{"compound": "Ru (0001), bare", "system": "reaction Hf(NMe2)4 → C8H23HfN4* + H* (by C-H scission; Hf(NMe2)4 = tetrakis(dimethylamido)hafnium) at a full inhibitor layer of C6H6 (bound by C6H6 → C6H6*; 2.5 per nm²), supercell area of 1.57 nm²", "method": "r²SCAN+rVV10", "remark": "includes a rearrangement of the surface; the inhibitors move aside, over an unknown barrier", "length of the reacting C–H bond in the transition-state structure [Å]": 1.68, "length of the reacting H–Ru bond in the transition-state structure [Å]": 1.98, "length of the reacting C–Ru bond in the transition-state structure [Å]": 2.55}
{"compound": "gaseous (tert-butylimido)tris(diethylamido)niobium (Nb(NtBu)(NEt2)3)", "system": "Nb atom (bonded to 4 N), isolated molecule", "method": "r²SCAN ΔSCF on r²SCAN+rVV10 geometries", "remark": "its lab check passed, but lacked some of these elements; less sure for a transition metal in a compound", "Nb 3d5/2 CLS relative to Nb coordinated to 5 Cl in an isolated NbCl5 molecule [eV]": -5.00, "initial-state Nb 3d5/2 chemical shift referenced to Nb bonded to 5 Cl atoms in the free NbCl5 molecule [eV]": -4.73, "final-state term of ΔBE(Nb 3d5/2) vs. gas-phase NbCl5 (reference Nb bonded to 5 Cl) [eV]": -0.27}
{"compound": "diamond (C)", "system": "Al on a lattice site, charge 0, spin 1/2, about C3v symmetry, nucleus: C with 4 C at 1.54 Å, 2.73 Å from the atom with the most spin, mean of 3 alike", "method": "HSE06", "carbon-13 contact hyperfine coupling [MHz]": -3.60, "¹³C anisotropic hyperfine parameter b (A∥ = a + 2b) [MHz]": 0.55, "integrated spin magnetization in the atom's Voronoi volume [electrons]": -0.001, "PAW-sphere s spin population of the atom [electrons]": -0.001}
{"compound": "CHNH* → CH* + NH* on Si-terminated IrSi(011) (b < a < c)", "method": "harmonic transition-state theory on r²SCAN+rVV10//rev-vdW-DF2", "remark": "the same calculation in rev-vdW-DF2 missed its lab check on barriers", "log₁₀ of the forward rate constant kf (s⁻¹) at 200 °C": -5.9, "log₁₀ of the forward rate constant kf (s⁻¹) at 300 °C": -2.6, "log₁₀ of the forward rate constant kf (s⁻¹) at 400 °C": -0.3, "log10 of the backward rate constant in site⁻¹ s⁻¹ at 300 °C and unit coverages": 9.6}